DFT results

| Compound | Space group | Method | Result |
|---|---|---|---|
| BiGaO3 | Pc, No. 7 | DFT-r2SCAN | d_h 24.9 pC/N; maximum shear piezoelectric coefficient 106.0 pC/N; highest piezoelectric coupling k² for thickness-shear vibration 33.4 % |
| ordered Sc0.1Al0.9N | P3m1, No. 156 | DFT-r2SCAN | d_h 0.1 pC/N; minimum principal converse piezoelectric coefficient d with the field along the polar axis -1.7 pC/N; maximum shear piezoelectric coefficient 6.7 pC/N; highest piezoelectric coupling k² for thickness-shear vibration 5.3 %; thin-film sensor figure of merit (FOM) under substrate clamping 11.6 GV/m |